Within DFT (r2SCAN), CaPdAs [I41md] is found to have a magnitude of the As quadrupole coupling constant of 20.9 MHz and a max. NQR freq. (As) of 11.3 MHz.